cubic ordered Sr$_{0.5}$Ca$_{0.5}$Hf$_{0.5}$Ti$_{0.5}$O$_3$ in F-43m, no. 216
functional: DFT-r2SCAN
max. electronic part of the linear EO coefficient r: 0.06 pm/V
refractive index (RI): 2.174

sodalite-type strontium sulfoaluminate in I-43m, no. 217
functional: DFT-r2SCAN
max. electronic part of the linear EO coefficient r: 0.33 pm/V
refractive index (RI): 1.589

HfTiO4 in I-4m2
functional: DFT-r2SCAN
max. electronic part of the linear EO coefficient r: 1.83 pm/V

orthorhombic As1 La3 O6 in Cmc2$_1$, no. 36
functional: DFT-r2SCAN
max. electronic part of the linear EO coefficient r: 1.90 pm/V

Na4SrSi3O9 in R32
functional: DFT-r2SCAN
max. electronic part of the linear EO coefficient r: 0.05 pm/V

trigonal potassium dithionate in P321, no. 150
functional: DFT-r2SCAN
max. electronic part of the linear EO coefficient r: 0.06 pm/V

CaYGa3O7 in Cmm2
functional: DFT-r2SCAN
max. electronic part of the linear EO coefficient r: 0.18 pm/V

hexagonal yttrium fluoride in P6$_3$cm, no. 185
functional: DFT-r2SCAN
max. electronic part of the linear EO coefficient r: 0.01 pm/V

tetragonal ordered Ba$_{0.25}$Sr$_{0.75}$TiO$_3$ in I4mm, no. 107
functional: DFT-r2SCAN
max. electronic part of the linear EO coefficient r: 1.90 pm/V

trigonal lead borophosphate in P3$_1$21, no. 152
functional: DFT-r2SCAN
max. electronic part of the linear EO coefficient r: 0.03 pm/V

tetragonal ADA (ammonium dihydrogen arsenate)
functional: DFT-r2SCAN
max. electronic part of the linear EO coefficient r: 0.54 pm/V

Bi3NbO7 in C2221
functional: DFT-r2SCAN
max. electronic part of the linear EO coefficient r: 0.03 pm/V

orthorhombic potassium tetrachlorozincate in Pna2$_1$, no. 33
functional: r²SCAN and r²SCAN+rVV10
max. electronic part of the linear EO coefficient r: 0.02 pm/V

orthorhombic Ba5 O10 Ta2 in Cmc2$_1$, no. 36
functional: DFT-r2SCAN
max. electronic part of the linear EO coefficient r: 0.44 pm/V

orthorhombic La3 Nb1 O7 in C222$_1$, no. 20
functional: DFT-r2SCAN
max. electronic part of the linear EO coefficient r: 0.01 pm/V

orthorhombic strontium gallate in Ama2, no. 40
functional: DFT-r2SCAN
max. electronic part of the linear EO coefficient r: 0.57 pm/V

RbZnP3O9 in R32
functional: DFT-r2SCAN
max. electronic part of the linear EO coefficient r: 0.32 pm/V

monoclinic As2 Hf2 O12 S1 in Cc, no. 9
functional: DFT-r2SCAN
max. electronic part of the linear EO coefficient r: 0.21 pm/V

tetragonal ordered BaZr$_{0.75}$Ti$_{0.25}$O$_3$ in I4mm, no. 107
functional: DFT-r2SCAN
max. electronic part of the linear EO coefficient r: 0.42 pm/V

orthorhombic Ag1 Al1 S1 Te1 in I2$_1$2$_1$2$_1$, no. 24
functional: r²SCAN and r²SCAN+rVV10
max. electronic part of the linear EO coefficient r: 1.26 pm/V

rhombohedral silver nitrate in R3m, no. 160
functional: DFT-r2SCAN
max. electronic part of the linear EO coefficient r: 2.91 pm/V

Bi4O4Se3 in Amm2
functional: DFT-r2SCAN
max. electronic part of the linear EO coefficient r: 1.81 pm/V

monoclinic NBBF in C2, no. 5
functional: DFT-r2SCAN
max. electronic part of the linear EO coefficient r: 0.47 pm/V

NaDy(SO4)2·H2O in P3121
functional: DFT-r2SCAN
max. electronic part of the linear EO coefficient r: 0.01 pm/V